First-principles data

Calculations on Cs<sub>3</sub>OAt (P6<sub>3</sub>/mmc) with r2SCAN+rVV10 yield a mean Bader basin volume (Cs) of 39.5 Å³, a mean Bader basin volume (O) of 17.9 Å³ and a mean Bader basin volume (At) of 65.2 Å³. Calculations on Na<sub>2</sub>ScCl<sub>5</sub> (Cmcm) with r2SCAN+rVV10 yield a mean Bader basin volume (Na) of 9.5 Å³, a mean Bader basin volume (Sc) of 9.8 Å³ and a mean Bader basin volume (Cl) of 34.4 Å³. With r2SCAN, we obtain for Ta3SiN4 (Pm-3m) a mean Bader basin volume (Ta) of 10.9 Å³, a mean Bader basin volume (Si) of 8.8 Å³ and a mean Bader basin volume (N) of 10.8 Å³. With r2SCAN, we obtain for Y2Pt9In (P4/mmm) a mean Bader basin volume (Y) of 12.1 Å³, a mean Bader basin volume (Pt) of 18.4 Å³ and a mean Bader basin volume (In) of 12.9 Å³. With r2SCAN+rVV10, we obtain for K<sub>2</sub>SiSeS<sub>2</sub> (C2/m) a mean Bader basin volume (K) of 21.9 Å³, a mean Bader basin volume (Si) of 6.6 Å³, a mean Bader basin volume (Se) of 42.6 Å³ and a mean Bader basin volume (S) of 36.2 Å³. With r2SCAN, we obtain for L21 ThAu<sub>2</sub>In a mean Bader basin volume (Th) of 21.1 Å³, a mean Bader basin volume (Au) of 24.8 Å³ and a mean Bader basin volume (In) of 20.5 Å³. Calculations on Y<sub>2</sub>TiRh<sub>5</sub>B<sub>2</sub> (P4/mbm) with r2SCAN yield a mean Bader basin volume (Y) of 12.9 Å³, a mean Bader basin volume (Ti) of 10.2 Å³, a mean Bader basin volume (Rh) of 18.3 Å³ and a mean Bader basin volume (B) of 8.2 Å³. With r2SCAN+rVV10, we obtain for NaHgScCl6 (P-31c) a mean Bader basin volume (Na) of 9.4 Å³, a mean Bader basin volume (Hg) of 19.6 Å³, a mean Bader basin volume (Sc) of 9.6 Å³ and a mean Bader basin volume (Cl) of 31.0 Å³. Calculations on Sr<sub>3</sub>AgSn<sub>3</sub> (C2/m) with r2SCAN yield a mean Bader basin volume (Sr) of 21.9 Å³, a mean Bader basin volume (Ag) of 28.6 Å³ and a mean Bader basin volume (Sn) of 42.5 Å³. With r2SCAN+rVV10, we obtain for Al2BiAs (I-42d) a mean Bader basin volume (Al) of 9.7 Å³, a mean Bader basin volume (Bi) of 47.9 Å³ and a mean Bader basin volume (As) of 40.1 Å³. Calculations on CeYO2Te (I4mm) with r2SCAN yield a mean Bader basin volume (Ce) of 19.1 Å³, a mean Bader basin volume (Y) of 14.3 Å³, a mean Bader basin volume (O) of 13.3 Å³ and a mean Bader basin volume (Te) of 41.7 Å³. Calculations on RbHf<sub>2</sub>Cl<sub>9</sub> (P2/c) with r2SCAN+rVV10 yield a mean Bader basin volume (Rb) of 29.0 Å³, a mean Bader basin volume (Hf) of 11.6 Å³ and a mean Bader basin volume (Cl) of 30.8 Å³. With r2SCAN, we obtain for TaRh<sub>4</sub>Pt<sub>2</sub> (P1) a mean Bader basin volume (Ta) of 11.7 Å³, a mean Bader basin volume (Rh) of 14.4 Å³ and a mean Bader basin volume (Pt) of 16.6 Å³. Calculations on C7H9NO (P21/c) with r2SCAN+rVV10 yield a mean Bader basin volume (C) of 10.3 Å³, a mean Bader basin volume (H) of 5.6 Å³, a mean Bader basin volume (O) of 15.0 Å³ and a mean Bader basin volume (N) of 15.1 Å³. With r2SCAN+rVV10, we obtain for Sr<sub>4</sub>SeS<sub>3</sub> (P4/mmm) a mean Bader basin volume (Sr) of 19.0 Å³, a mean Bader basin volume (Se) of 39.0 Å³ and a mean Bader basin volume (S) of 36.4 Å³. Calculations on CaMg2Ga2N4 (Cm) with r2SCAN yield a mean Bader basin volume (Ca) of 12.8 Å³, a mean Bader basin volume (Mg) of 5.2 Å³, a mean Bader basin volume (Ga) of 9.9 Å³ and a mean Bader basin volume (N) of 17.4 Å³. With r2SCAN+rVV10, we obtain for gamma-CuI (F-43m) a mean Bader basin volume (Cu) of 16.4 Å³ and a mean Bader basin volume (I) of 37.1 Å³. With r2SCAN+rVV10, we obtain for K<sub>4</sub>MnSc<sub>3</sub>Te<sub>8</sub> (R-3m) a mean Bader basin volume (K) of 22.1 Å³, a mean Bader basin volume (Mn) of 14.0 Å³, a mean Bader basin volume (Sc) of 11.9 Å³ and a mean Bader basin volume (Te) of 45.9 Å³. Calculations on Ti<sub>3</sub>MoGa (Cmcm) with r2SCAN yield a mean Bader basin volume (Ti) of 12.4 Å³, a mean Bader basin volume (Mo) of 22.4 Å³ and a mean Bader basin volume (Ga) of 19.3 Å³. Calculations on TaNbMo6 (P4/mmm) with r2SCAN yield a mean Bader basin volume (Ta) of 15.1 Å³, a mean Bader basin volume (Nb) of 14.3 Å³ and a mean Bader basin volume (Mo) of 16.6 Å³. With r2SCAN, we obtain for ZrTi<sub>2</sub>Ni<sub>2</sub>Pd<sub>2</sub>As<sub>4</sub> (Pm) a mean Bader basin volume (Zr) of 13.3 Å³, a mean Bader basin volume (Ti) of 10.5 Å³, a mean Bader basin volume (Ni) of 12.5 Å³, a mean Bader basin volume (Pd) of 18.1 Å³ and a mean Bader basin volume (As) of 20.5 Å³. With r2SCAN+rVV10, we obtain for C<sub>18</sub>H<sub>11</sub>ClN<sub>3</sub>O<sub>4</sub>Re (P-1) a mean Bader basin volume (Re) of 13.8 Å³, a mean Bader basin volume (C) of 10.1 Å³, a mean Bader basin volume (O) of 18.6 Å³, a mean Bader basin volume (N) of 13.5 Å³, a mean Bader basin volume (H) of 5.7 Å³ and a mean Bader basin volume (Cl) of 29.9 Å³. With r2SCAN+rVV10, we obtain for CePdCl<sub>6</sub> (P-1) a mean Bader basin volume (Ce) of 18.2 Å³, a mean Bader basin volume (Pd) of 16.9 Å³ and a mean Bader basin volume (Cl) of 28.8 Å³. Calculations on ScCoPtGa (F-43m) with r2SCAN yield a mean Bader basin volume (Sc) of 9.5 Å³, a mean Bader basin volume (Co) of 14.1 Å³, a mean Bader basin volume (Pt) of 22.6 Å³ and a mean Bader basin volume (Ga) of 13.5 Å³.